r2SCAN gives a neutral Pt vacancy in PtPd2Te6 (space group P-3m1) (36-atom cell) an average outward displacement of the defect's nearest neighbors of 0.107 Å and a maximum displacement of a host atom from its unrelaxed position of 0.244 Å.
r2SCAN gives the neutral cesium vacancy in Cs2Hg3I8 (space group Cm) (26-atom cell) an average outward displacement of the defect's nearest neighbors of 0.043 Å and a maximum displacement of a host atom from its unrelaxed position of 0.274 Å.
r2SCAN predicts that a neutral Sb-on-Ge antisite in Ti5Ge2Sb (space group I4/mcm) (32-atom cell) has an average outward displacement of the defect's nearest neighbors of 0.083 Å and a maximum displacement of a host atom from its unrelaxed position of 0.153 Å.
r2SCAN predicts that the neutral cadmium vacancy (site 4 of 4) in Cd4Hg2S5Se (space group P3m1) (36-atom cell) has an average outward displacement of the defect's nearest neighbors of -0.087 Å and a maximum displacement of a host atom from its unrelaxed position of 0.207 Å.
r2SCAN predicts that the neutral lanthanum vacancy in BaLaTe2 (space group P63/mmc) (32-atom cell) has an average outward displacement of the defect's nearest neighbors of 0.027 Å and a maximum displacement of a host atom from its unrelaxed position of 0.057 Å.
r2SCAN predicts that a neutral Te vacancy in TiTe (space group I41md) (36-atom cell) has an average outward displacement of the defect's nearest neighbors of 0.022 Å and a maximum displacement of a host atom from its unrelaxed position of 0.072 Å.
r2SCAN gives a neutral Ge-on-As antisite (5-fold site) in Sr2Cu4GeAs3 (space group P-4m2) (30-atom cell) an average outward displacement of the defect's nearest neighbors of -0.038 Å and a maximum displacement of a host atom from its unrelaxed position of 0.048 Å.
r2SCAN predicts that the neutral cadmium vacancy (site 2 of 4) in Cd4Se3Te (space group Pm) (32-atom cell) has an average outward displacement of the defect's nearest neighbors of -0.129 Å and a maximum displacement of a host atom from its unrelaxed position of 0.147 Å.
r2SCAN predicts that the neutral ruthenium vacancy in RuIr2Co (space group I-4m2) (32-atom cell) has an average outward displacement of the defect's nearest neighbors of -0.020 Å and a maximum displacement of a host atom from its unrelaxed position of 0.034 Å.
r2SCAN gives the neutral carbon vacancy (site 3 of 4) in SnSi7C8 (space group C2) (48-atom cell) (remark: doubtful: the run may have ended in a false, metastable or unconverged electronic or spin state) an average outward displacement of the defect's nearest neighbors of -0.012 Å and a maximum displacement of a host atom from its unrelaxed position of 0.177 Å.
r2SCAN predicts that a neutral copper-on-molybdenum antisite (site 2 of 3) in Mo4AgCuAl10 (space group Pmmm) (32-atom cell) has an average outward displacement of the defect's nearest neighbors of -0.012 Å and a maximum displacement of a host atom from its unrelaxed position of 0.213 Å.
r2SCAN predicts that a neutral Zn vacancy (5-fold site) in Ba2MgZn3Ga4 (space group P-4m2) (30-atom cell) has an average outward displacement of the defect's nearest neighbors of 0.073 Å and a maximum displacement of a host atom from its unrelaxed position of 0.560 Å.
r2SCAN predicts that the neutral sodium vacancy (site 3 of 4) in Na4CoO4 (space group P-1) (36-atom cell) (remark: not the ground state) has an average outward displacement of the defect's nearest neighbors of 0.299 Å and a maximum displacement of a host atom from its unrelaxed position of 0.765 Å.
PBEsol gives the neutral indium vacancy (next to 2 As and 2 Sb) in In3Al3As4Sb2 (space group C222) (24-atom cell) an average outward displacement of the defect's nearest neighbors of -0.403 Å and a maximum displacement of a host atom from its unrelaxed position of 0.603 Å.
r2SCAN gives a neutral gallium-on-indium antisite (site 2 of 3) in In3GaAs4 (space group P3m1) (32-atom cell) an average outward displacement of the defect's nearest neighbors of -0.125 Å and a maximum displacement of a host atom from its unrelaxed position of 0.132 Å.
r2SCAN gives the neutral tellurium vacancy (site 1 of 6) in Mg2Cd5STe6 (space group Cm) (28-atom cell) an average outward displacement of the defect's nearest neighbors of -0.231 Å and a maximum displacement of a host atom from its unrelaxed position of 0.875 Å.
r2SCAN gives the neutral bismuth vacancy in Pd3Au4Bi (space group I4/mmm) (32-atom cell) an average outward displacement of the defect's nearest neighbors of -0.090 Å and a maximum displacement of a host atom from its unrelaxed position of 0.095 Å.
HSE06 gives the neutral selenium vacancy in Pb6S3Se2Te (space group P-3m1) (36-atom cell) an average outward displacement of the defect's nearest neighbors of -0.133 Å and a maximum displacement of a host atom from its unrelaxed position of 0.330 Å.
PBEsol gives the neutral strontium vacancy in Sr2FeAs2O6 (space group C2/m) (33-atom cell) an average outward displacement of the defect's nearest neighbors of 0.157 Å and a maximum displacement of a host atom from its unrelaxed position of 0.363 Å.
r2SCAN gives the neutral zinc vacancy in Y6RhZn (space group C2/m) (32-atom cell) an average outward displacement of the defect's nearest neighbors of -0.050 Å and a maximum displacement of a host atom from its unrelaxed position of 0.063 Å.
PBEsol gives a neutral Se vacancy in Ge3SSeTe (space group Cm) (24-atom cell) an average outward displacement of the defect's nearest neighbors of -0.234 Å and a maximum displacement of a host atom from its unrelaxed position of 0.528 Å.
r2SCAN predicts that a neutral C vacancy (next to 1 Hf and 5 Ti) in HfTi3C2Si2 (space group Pm) (32-atom cell) has an average outward displacement of the defect's nearest neighbors of 0.056 Å and a maximum displacement of a host atom from its unrelaxed position of 0.267 Å.
r2SCAN gives the neutral magnesium vacancy (site 4 of 4) in Mg7ZnO8 (space group P4/mmm) (32-atom cell) an average outward displacement of the defect's nearest neighbors of 0.138 Å and a maximum displacement of a host atom from its unrelaxed position of 0.216 Å.
PBEsol gives a neutral selenium-on-mercury antisite (site 2 of 3) in Cd3Hg3SeTe5 (space group Pmm2) (24-atom cell) an average outward displacement of the defect's nearest neighbors of 0.002 Å and a maximum displacement of a host atom from its unrelaxed position of 0.517 Å.